First-principles data

Task: estimate the r2SCAN result for CsPb2F5 in I4/mmm (+0.8% uniaxial strain along [100]).
Answer: static dielectric constant κ 21.2

Q: What does r2SCAN give for CaSnN2 in I-42d?
A: The a-axis length is 5.647 Å, the c lattice constant is 7.919 Å, the density is 4.914 g cm⁻³ and the average distance from each atom to its closest neighbor is 2.155 Å.

Task: estimate the PBEsol result for Mg2PbSiAs4 in I-4.
Answer: cell volume per atom 26.1 Å³/atom

Task: estimate the RPA@r2SCAN result for MoAlNb2 in P4/mmm, No. 123.
Answer: formation enthalpy -0.17 eV per atom

Q: What does r2SCAN give for ordered Mg0.125Zn0.875S in P3m1, No. 156?
A: The density is 3.838 g cm⁻³, the average distance from each atom to its closest neighbor is 2.340 Å, the a-axis length is 7.666 Å, the c lattice constant is 6.277 Å and the average bond length from S to its 4 closest atoms is 2.350 Å.

Task: estimate the BEEF-vdW result for L12 AlCu3.
Answer: density of electronic states g(E) within roughly 0.4 eV on either side of the Fermi level 0.305 states/eV per atom

Task: estimate the MACE-MPA-0 (machine-learned potential) result for ZnRhIrTa in Imm2, No. 44.
Answer: cell volume per atom 14.9 Å³/atom

Task: estimate the optB88-vdW result for gamma-CuTi in P4/nmm, No. 129 (+2.4% (100) biaxial strain, out-of-plane dimension fixed).
Answer: density of electronic states g(E) within roughly 0.2 eV on either side of the Fermi level 0.652 states/eV per atom, avg. Fermi velocity vF 3.721 10⁵ m/s, E(ε) − E(0) 13.70 meV per atom and direction-averaged in-plane stress σip (positive for tension) 6.216 GPa